DFT results

Calculations on VSnS2Se2 in P-3m1, No. 164 (-2% (0001) biaxial strain) with rVV10 yield a lowest optical-branch frequency at the BZ center (negative for an imaginary mode) of 27.25 cm⁻¹.